r2SCAN predicts that BaSr3Mg8 (#156) has a 400–700 nm absorption cross section per volume of a sphere in water in the small-particle limit of 31 μm²/μm³ and a 700–1350 nm absorption cross section per volume of a sphere in water in the small-particle limit of 3.5 μm²/μm³.
r2SCAN gives TaRu3 (#194) a 400–700 nm absorption cross section per volume of a sphere in water in the small-particle limit of 8.3 μm²/μm³ and a 700–1350 nm absorption cross section per volume of a sphere in water in the small-particle limit of 2.9 μm²/μm³.
r2SCAN predicts that Sc6Au2CO (Fm-3m) has a 400–700 nm absorption cross section per volume of a sphere in water in the small-particle limit of 16 μm²/μm³ and a 700–1350 nm absorption cross section per volume of a sphere in water in the small-particle limit of 7.0 μm²/μm³.
r2SCAN gives La2Pt4Ge3As (P-4m2) a 400–700 nm absorption cross section per volume of a sphere in water in the small-particle limit of 19 μm²/μm³ and a 700–1350 nm absorption cross section per volume of a sphere in water in the small-particle limit of 7.4 μm²/μm³.
r2SCAN gives BaAu10Sb (Pmmm) a 400–700 nm absorption cross section per volume of a sphere in water in the small-particle limit of 20 μm²/μm³ and a 700–1350 nm absorption cross section per volume of a sphere in water in the small-particle limit of 4.7 μm²/μm³.
r2SCAN gives MoPd5Au4 (#123) a 400–700 nm absorption cross section per volume of a sphere in water in the small-particle limit of 16 μm²/μm³ and a 700–1350 nm absorption cross section per volume of a sphere in water in the small-particle limit of 3.9 μm²/μm³.
r2SCAN predicts that Hf2NiRh5 (#55) has a 400–700 nm absorption cross section per volume of a sphere in water in the small-particle limit of 11 μm²/μm³ and a 700–1350 nm absorption cross section per volume of a sphere in water in the small-particle limit of 4.2 μm²/μm³.
r2SCAN gives CaMgGe2 (#62) a 400–700 nm absorption cross section per volume of a sphere in water in the small-particle limit of 11 μm²/μm³ and a 700–1350 nm absorption cross section per volume of a sphere in water in the small-particle limit of 6.8 μm²/μm³.
r2SCAN predicts that CuAu2Zn (#119) has a 400–700 nm absorption cross section per volume of a sphere in water in the small-particle limit of 27 μm²/μm³ and a 700–1350 nm absorption cross section per volume of a sphere in water in the small-particle limit of 1.3 μm²/μm³.
r2SCAN predicts that La2TiRh4Ge3 (P-4m2) has a 400–700 nm absorption cross section per volume of a sphere in water in the small-particle limit of 13 μm²/μm³ and a 700–1350 nm absorption cross section per volume of a sphere in water in the small-particle limit of 5.9 μm²/μm³.
r2SCAN gives Au2AlSn2 (#36) a 400–700 nm absorption cross section per volume of a sphere in water in the small-particle limit of 15 μm²/μm³ and a 700–1350 nm absorption cross section per volume of a sphere in water in the small-particle limit of 3.7 μm²/μm³.
r2SCAN gives Ca6GaAl (I4/mmm) a 400–700 nm absorption cross section per volume of a sphere in water in the small-particle limit of 49 μm²/μm³ and a 700–1350 nm absorption cross section per volume of a sphere in water in the small-particle limit of 5.3 μm²/μm³.
r²SCAN+rVV10 predicts that Y6Ge2As3Te (#12) has a 400–700 nm absorption cross section per volume of a sphere in water in the small-particle limit of 14 μm²/μm³ and a 700–1350 nm absorption cross section per volume of a sphere in water in the small-particle limit of 9.3 μm²/μm³.
r2SCAN predicts that ZrZnAl (#187) has a 400–700 nm absorption cross section per volume of a sphere in water in the small-particle limit of 13 μm²/μm³ and a 700–1350 nm absorption cross section per volume of a sphere in water in the small-particle limit of 5.3 μm²/μm³.
r2SCAN predicts that TiNb2Ga2 (#127) has a 400–700 nm absorption cross section per volume of a sphere in water in the small-particle limit of 13 μm²/μm³ and a 700–1350 nm absorption cross section per volume of a sphere in water in the small-particle limit of 5.9 μm²/μm³.
r2SCAN gives Mg3Ag2Ga9 (#71) a 400–700 nm absorption cross section per volume of a sphere in water in the small-particle limit of 7.3 μm²/μm³ and a 700–1350 nm absorption cross section per volume of a sphere in water in the small-particle limit of 2.6 μm²/μm³.
r2SCAN gives MgAu7Ga2Bi2 (#12) a 400–700 nm absorption cross section per volume of a sphere in water in the small-particle limit of 14 μm²/μm³ and a 700–1350 nm absorption cross section per volume of a sphere in water in the small-particle limit of 2.0 μm²/μm³.
r2SCAN gives Au6GeBi2 (#164) a 400–700 nm absorption cross section per volume of a sphere in water in the small-particle limit of 12 μm²/μm³ and a 700–1350 nm absorption cross section per volume of a sphere in water in the small-particle limit of 3.7 μm²/μm³.
r2SCAN gives Ta5NbIr2 (P-4m2) a 400–700 nm absorption cross section per volume of a sphere in water in the small-particle limit of 8.9 μm²/μm³ and a 700–1350 nm absorption cross section per volume of a sphere in water in the small-particle limit of 3.3 μm²/μm³.
r2SCAN gives TbNi2P2 (#139) a 400–700 nm absorption cross section per volume of a sphere in water in the small-particle limit of 16 μm²/μm³ and a 700–1350 nm absorption cross section per volume of a sphere in water in the small-particle limit of 6.0 μm²/μm³.
r²SCAN+rVV10 gives InTa2Te4 (#44) a 400–700 nm absorption cross section per volume of a sphere in water in the small-particle limit of 8.9 μm²/μm³ and a 700–1350 nm absorption cross section per volume of a sphere in water in the small-particle limit of 2.5 μm²/μm³.
r2SCAN gives YNi4Cd (F-43m) a 400–700 nm absorption cross section per volume of a sphere in water in the small-particle limit of 22 μm²/μm³ and a 700–1350 nm absorption cross section per volume of a sphere in water in the small-particle limit of 3.9 μm²/μm³.
r2SCAN gives CaIr2Al2 (#127) a 400–700 nm absorption cross section per volume of a sphere in water in the small-particle limit of 17 μm²/μm³ and a 700–1350 nm absorption cross section per volume of a sphere in water in the small-particle limit of 5.6 μm²/μm³.
r2SCAN predicts that Zr2CrCoIr2Al2 (P-4m2) has a 400–700 nm absorption cross section per volume of a sphere in water in the small-particle limit of 8.3 μm²/μm³ and a 700–1350 nm absorption cross section per volume of a sphere in water in the small-particle limit of 3.3 μm²/μm³.
r2SCAN predicts that Sc4Rh2PdCu (#166) has a 400–700 nm absorption cross section per volume of a sphere in water in the small-particle limit of 25 μm²/μm³ and a 700–1350 nm absorption cross section per volume of a sphere in water in the small-particle limit of 7.3 μm²/μm³.
r2SCAN gives TiNi6Al (#123) a 400–700 nm absorption cross section per volume of a sphere in water in the small-particle limit of 11 μm²/μm³ and a 700–1350 nm absorption cross section per volume of a sphere in water in the small-particle limit of 2.4 μm²/μm³.
r2SCAN gives Ba2RhPd (#11) a 400–700 nm absorption cross section per volume of a sphere in water in the small-particle limit of 16 μm²/μm³ and a 700–1350 nm absorption cross section per volume of a sphere in water in the small-particle limit of 4.4 μm²/μm³.
r2SCAN gives YMgPtAg (#216) a 400–700 nm absorption cross section per volume of a sphere in water in the small-particle limit of 34 μm²/μm³ and a 700–1350 nm absorption cross section per volume of a sphere in water in the small-particle limit of 3.9 μm²/μm³.
r2SCAN gives Sr2Ag3AuZn4 (P-4m2) a 400–700 nm absorption cross section per volume of a sphere in water in the small-particle limit of 21 μm²/μm³ and a 700–1350 nm absorption cross section per volume of a sphere in water in the small-particle limit of 3.4 μm²/μm³.
r2SCAN gives Ni7Ir3Si4 (#12) a 400–700 nm absorption cross section per volume of a sphere in water in the small-particle limit of 16 μm²/μm³ and a 700–1350 nm absorption cross section per volume of a sphere in water in the small-particle limit of 4.5 μm²/μm³.
r2SCAN predicts that SrCoGa4 (#51) has a 400–700 nm absorption cross section per volume of a sphere in water in the small-particle limit of 13 μm²/μm³ and a 700–1350 nm absorption cross section per volume of a sphere in water in the small-particle limit of 4.0 μm²/μm³.
r2SCAN predicts that Ba2ZnIn3Sn4 (#115) has a 400–700 nm absorption cross section per volume of a sphere in water in the small-particle limit of 12 μm²/μm³ and a 700–1350 nm absorption cross section per volume of a sphere in water in the small-particle limit of 4.5 μm²/μm³.